First-principles data

formula & method & remark & harmonic free energy of adsorption at 10 Pa (200 °C) [eV] & harmonic free energy of adsorption at 10 Pa (300 °C) [eV] & harmonic free energy of adsorption at 10 Pa (400 °C) [eV] \\
\hline
adsorbed Al(CH3)Cl2 on Al-terminated Ni2Al3(10-11) & RPBE//rev-vdW-DF2 & the same calculation in rev-vdW-DF2 missed its lab check on binding energies & -0.30 & -0.04 & 0.21 \\
Al(C2H5)2(CH3O) at Al-terminated ZrAl3(110) (D0₂₃ phase) & optB88-vdW//rev-vdW-DF2 & the same calculation in rev-vdW-DF2 missed its lab check on binding energies; some starts fell apart, so it may be short-lived & -0.62 & -0.32 & -0.02 \\
CH2CCHCCH adsorbed on Al/Cu-terminated η2-CuAl(001) (axes b < c < a) & RPBE//rev-vdW-DF2 & the same calculation in rev-vdW-DF2 missed its lab check on binding energies & -0.37 & -0.05 & 0.27 \\
adsorbed CH3N(CH3)CH2C(CH3)O on Al-terminated NiAl(100) & optB88-vdW//rev-vdW-DF2 & the same calculation in rev-vdW-DF2 missed its lab check on binding energies & -1.89 & -1.56 & -1.23 \\